Calculated properties

Formula & Case & Functional & Remark & Si 2p3/2 binding energy (referenced to the vacuum level of the adsorbate-free surface, calibrated to one measured line) [eV] & Si 2p3/2 BE shift from the substrate signal [eV] \\
\hline
Si(100)-(2×1) with every dimer capped by one NH$_2$ and one H, the NH$_2$ groups aligned on one side of the row & surface Si atom (bonded to N and 2 Si, and to O of the adsorbate; 1.8 Å below the adsorbate-free surface's top heavy atom) beside reacted MoO2Cl2 (split into Cl2MoO (on N) and O (on Si)), surface coverage 0.85 nm⁻² & PBEsol ΔSCF on r²SCAN+rVV10 geometries & its lab check passed, but had no case like this; other products may be lower & 104.78 & 1.39 \\